With PBEsol, we obtain for GdLaAg4Sn4 (space group P4mm) (+1% biaxial strain in the (110) plane) a net magnetization of 0.7 μ_B/atom.
With RPBE, we obtain for monoclinic ZrSi3O8 (space group P2/m, no. 10) a computed direct band gap of 1.394 eV.